First-principles data

Compound	Space group	Case	Functional	Remark	Result
SrB2PtO6	#148	Ge-for-B substitution, 1-in-8 replacement	LMBJ	-	net spin magnetization integrated over the cell 1 μ_B; maximum spin magnetic moment on a single atom 0.705 μ_B
CaAuIn	#62	(100) face, d_slab = 7.3 Å	WC	doubtful: it includes the strain energy of another functional's geometry	specific surface energy 1.09 J/m^2
Ta5Mo2	#12	(001) face, d_slab = 21.5 Å	HSE06	doubtful: it includes the strain energy of another functional's geometry	specific surface energy 3.20 J/m^2
gallium-III	#139	(110) face, d_slab = 6.0 Å	MVS	doubtful	DOS within ~0.2 eV of EF 0.431 states/eV per atom
TiTaSn	#139	(001) face, d_slab = 21.9 Å	r2SCAN	-	work function φ 4.09 eV
Sc5IrPt4	#123	neutral Ir vacancy, 40-atom cell, chemical potentials of the pure elements	r²SCAN+D3(BJ)	-	energy of formation 2.14 eV
TaNb8	-	(100) film, slab thickness of about 10 Å	PBEsol	-	work function φ 3.71 eV
MgTiFe4	#216	Mn-for-Mg substitution, 1-in-4 replacement	r²SCAN+rVV10	doubtful	DOS within ~0.4 eV of EF 0.739 states/eV per atom; spin polarization P close to the Fermi level -42.58 %; net spin magnetization integrated over the cell 34.37 μ_B; maximum spin magnetic moment on a single atom 3.664 μ_B
In4Ga3PAs6	P1	neutral In vacancy (site 1 of 4), 28-atom cell, from the pure elements	PBEsol	-	energy of formation 3.48 eV
Hf2ZnC	#194	(10-10) face, d_slab = 8.4 Å	HSE06	-	DOS within ~0.2 eV of EF 0.515 states/eV per atom
Pb3SnSSe3	#1	neutral S antisite on the Pb site (site 2 of 3), 32-atom host supercell	DD-r²SCANH	doubtful: the cells may differ in a second way, such as a distortion that only some of them made, so their differences needn't come from the stated change	calculated widest DOS gap near the Fermi level EF 0.718 eV; calculated HOMO-LUMO gap 0.718 eV
Ta4WTiC6	P3m1	Nb substituting for Ta (site 2 of 4), 1 in 16	PBEsol	-	substitution energy E_sub 0.14 eV
HfFeIrGa	#216	(110) face, d_slab = 8.7 Å	HSE03	-	calculated bandgap 0.00 eV
MgY4Zn2Al	#166	(10-10) face, d_slab = 5.9 Å	HSEsol	doubtful: it includes the strain energy of another functional's geometry	specific surface energy 1.30 J/m^2
BaLaAs	Fmmm	-	r2SCAN	-	ρ 5.784 g/cm³; average nearest-neighbour interatomic distance 3.292 Å; mean As–neighbor distance (9 nearest neighbors) 3.390 Å
FeCo3Al2	#123	neutral Al antisite on the Fe site, 24-atom cell, chemical potentials of the pure elements	PET-OMat-S (machine-learned potential)	-	energy of formation -1.10 eV